| Crystal | Space group | Case | Method | Remark | Result |
|---|---|---|---|---|---|
| In₇NAs₆ | R3m, #160 | +0.8% biaxial strain in the (0001) plane | r²SCAN | - | strain energy 1.164 meV atom⁻¹; mean biaxial stress (tension positive) 0.945 GPa |
| Co₆Nb₇ mu phase | - | -1% uniaxial strain along [1-100] | PET-OMAD-S (machine-learned potential) | - | strain energy 0.993 meV atom⁻¹; uniaxial tensile stress (negative in compression) -2.272 GPa |
| Cu₄KAs₃ | P4/mmm, #123 | - | r²SCAN | - | average volume per atom 19 Å³ per atom |
| Ti9O17 | P-1 | +1% biaxial strain in the (010) plane | PET-OMat-S (machine-learned potential) | - | strain energy 2.166 meV atom⁻¹; mean biaxial stress (tension positive) 3.152 GPa |
| InAg₆Mg₅ | Immm, #71 | - | HSE | - | calculated electronic band gap 0.0 eV |
| double perovskite RuLa₂LiO₆ | - | +1% uniaxial strain along [100] | r²SCAN | - | magnetization M 0.3 Bohr magnetons per atom |
| Pb4Sn2S3Se3 | Cm | - | evGW@r2SCAN | doubtful | calculated electronic band gap 0.2 eV |
| Ni2Cu4Al9 | P-3m1 | at 10 GPa | r²SCAN | - | mean density of states in a window of roughly ±0.4 eV centred on EF 0.203 states/eV per atom |
| AlRuLa | C2/m, #12 | - | GGA-PBEsol | - | average volume per atom 21 Å³ per atom |
| ScInGe₂O₇ | C2/m, #12 | C2 order with 67% unlike pairs | DFT-LDA | doubtful: it includes the strain energy of another functional's geometry | ΔHf -2.4 eV/atom |
| Sn₄PtIrCaSr | Amm2, #38 | +1% biaxial strain in the (001) plane | r2SCAN+SOC | - | mean density of states in a window of roughly ±0.2 eV centred on EF 0.374 states/eV per atom |
| Al₂Nb₅Ti | P4̄m2, #115 | - | SevenNet-l3i5 (machine-learned potential) | - | elastic stiffness c44 49.00 GPa; Hill-averaged Poisson ratio 0.337; isotropic aggregate VP 5.640 km/s; vt (polycrystal) 2.799 km/s; Debye characteristic temperature from elastic data 360.1 K |
| C₁₄H₁₄Cl₂HgN₂O | P1̄, #2 | at 3 GPa | HSE06+D3 | - | calculated electronic band gap 2.9 eV |
| MgZr3O | Cmcm | - | AM05 | - | mean density of states in a window of roughly ±0.2 eV centred on EF 0.633 states/eV per atom |
| Na₂Cd₂GeSn | P6̄m2, #187 | - | HSE | - | calculated electronic band gap 0.0 eV |
| CuNiCoAl | Pmmm, #47 | - | HSEsol | doubtful | GH 57.23 GPa; E_VRH 153.0 GPa; Hill-averaged Poisson ratio 0.337; isotropic aggregate VP 5.576 km/s; vt (polycrystal) 2.766 km/s; Debye characteristic temperature from elastic data 408.9 K |
| Sc₃La₃P₂As₃Sb | Cm, #8 | - | PET-MAD-S 1.6 (machine-learned potential) | - | ΔHf -1.5 eV/atom |
| ordered Sc₀.₆₂₅Ga₀.₃₇₅N | Cmm2, #35 | - | PET-OMat-S (machine-learned potential) | - | GH 108.3 GPa; E_VRH 274.0 GPa; energy relative to the P2/m ordering -0.719 meV atom⁻¹; Hill-averaged Poisson ratio 0.264; isotropic aggregate VP 8.082 km/s; vt (polycrystal) 4.574 km/s |
| GaNa₂I₃ | C2/m, #12 | C2/m order | DFT-LDA | doubtful: it includes the strain energy of another functional's geometry | energy relative to the Immm ordering 2.649 meV atom⁻¹ |
| ordered W₀.₇₅Mo₀.₂₅O₃ | I4mm, #107 | - | HSE | doubtful: it includes the strain energy of another functional's geometry | ΔHf -2.1 eV/atom |
| elemental sulfur | P3₂21, #154 | +1.5% biaxial strain in the (11-20) plane | TASK | doubtful | conduction-band effective mass 0.86 m_e |
| NiCo₆Ru | P4/mmm, #123 | - | HSE12s | doubtful: the cell isn't fully relaxed | calculated electronic band gap 0.0 eV |
| AlGa₂In₂Sb₅ | C222₁, #20 | +1% biaxial strain in the (001) plane, other dimensions held | r²SCAN | - | calculated lowest direct band-gap energy E_dir 0.281 eV |
| Ca2Ir4ZnGe3 | P-4m2 | - | HSE | - | ΔHf -0.7 eV/atom |